DFT results

DLPNO-CCSD(T)/CBS//B3LYP-D4 plus ωB97M-V/SMD solvation gives the hydrolytic cleavage of the Si-C bond in aqueous SiF3-CH3 (a cluster representing a low-k OSG dielectric) (no further explicit waters, etchant at 1 mol/L, direct path with no adduct) (remark: this method missed its lab check) a Gibbs free energy of the reactant complex relative to the separated reactants at 25 °C of 13.6 kJ/mol, a Gibbs energy of the transition state relative to the separated reactants (Si-O forms, Si-C breaks and H transfer, 25 °C) of 207.1 kJ/mol and a Gibbs free energy change from the separated reactants to the product complex at 25 °C of -62.8 kJ/mol.

LAK on r²SCAN geometries predicts that an O atom (bonded to 2 In, 1 Ga and 1 Zn; 3.19 Å from the defect) at interstitial H (charge -1; as a hydroxyl; nearest metals Zn at 2.4 Å, Zn at 2.5 Å, In at 2.6 Å, In at 2.6 Å and In at 2.7 Å) in amorphous multicomponent oxide with In, Ga and Zn cations in a mole ratio of 2:1:3 (remark: such values missed their lab check; a learned potential made the glass; metals trap two of the electrons, and in HSE06 such forms are almost never as stable as charge +1; includes a lasting rearrangement of the glass) has a C_Q(¹⁷O) of 2.33 MHz.

r²SCAN+rVV10//rev-vdW-DF2 gives the reaction Rh(cod)(Cp)* → Rh(Cp)* + cod* on Rh(211) (cod: 1,5-cyclooctadiene) (remark: this method puts whole depositions too far uphill; the slab's lower magnetic state isn't used) a reaction energy E_rxn, non-interacting separate adsorbates of -1.62 eV.

rev-vdW-DF2 gives the reaction SiCl2I2* → SiClI2* + Cl* on Si-terminated C49-TiSi2(021) (axes a < c < b) (remark: not checked against measurements; the surface itself rearranges; an adsorbate has partly split) a reaction energy E_rxn, non-interacting separate adsorbates of -1.52 eV.